crystal  symmetry  method  cell volume per atom [Å3/atom]
Sn2Ge5S7  R-3m  PBEsol  20.3